DFT-r2SCAN run on CaMg2Ti2O7 (space group Imm2, orthorhombic), neutral interstitial Ti (Ti_i), 24-atom supercell, referenced to the pure elements finished: formation energy = 1.13 eV
r2SCAN-L run on CoAuCuSn3 (space group P-3m1, trigonal), Pd at the Cu position (Pd_Cu), sublattice concentration 1/6 finished: density of states within about 0.4 eV of the Fermi level = 0.526 states/eV per atom
DFT-PBEsol run on (110) CrTaC2 surface (space group P4/mmm, tetragonal), film thickness 4.3 Å (remark: doubtful) finished: net magnetic moment = 0.11 μB per atom
DFT-HSE06 run on InAl5 (space group P4/mmm, tetragonal), neutral In antisite on the Al site (In_Al) (site 3 of 3), 54 atoms per supercell (remark: doubtful) finished: density of states within about 0.4 eV of the Fermi level = 0.341 states/eV per atom
PBEsol+SOC run on NpIr2Si2 (space group P4/nmm, tetragonal), neutral Ir antisite on the Np site (Ir_Np), 40 atoms per supercell (remark: not the ground state) finished: density of states within about 0.4 eV of the Fermi level = 1.260 states/eV per atom, net spin moment of the cell = 20.2 μB, largest spin moment on one atom = 2.968 μB, largest orbital moment on one atom, in size = 3.289 μB
DFT-r2SCAN run on Ni3Zn2O8 (space group C2/m, monoclinic) finished: lattice constant a = 9.685 Å, lattice constant b = 5.591 Å, lattice constant c = 4.812 Å, β of the conventional cell = 103.8 °
DFT-HSE06 run on Ca2SnO4 (space group Pbam), (100) surface, 14.3 Å film finished: electron affinity = 3.49 eV
DFT-HSE06 run on NbIr7 (space group Fm-3m, cubic), neutral Ir-site vacancy (V_Ir) (next to 12 Ir), Ir-rich environment, 32 atoms per supercell (remark: doubtful: it includes the strain energy of another functional's geometry) finished: formation energy = 2.30 eV
DFT-HSE06 run on WMo3Se4Te4 (space group Pmm2, orthorhombic), Fe at the Mo position (Fe_Mo) (site 3 of 3), sublattice concentration 1/6 (remark: doubtful: it includes the strain energy of another functional's geometry) finished: substitution energy = 2.95 eV
DFT-HSE06 run on Ba2AuO2Br (space group R-3m), Te substituting for Br, 1 in 4 (remark: doubtful: it includes the strain energy of another functional's geometry) finished: substitution energy = 3.40 eV
DFT (LDA) run on ScTiNi4Al2 (space group P4/mmm), In substituting for Al (14-fold site), 1 in 8 finished: density of states within about 0.4 eV of the Fermi level = 0.680 states/eV per atom
BEEF-vdW run on La2Pd4Zn3Hg (space group C222, orthorhombic) finished: density of states within about 0.4 eV of the Fermi level = 0.531 states/eV per atom, energy of mixing from LaPd2Zn2 and LaPd2Hg2 in the I4/mmm structure = 5.578 meV/atom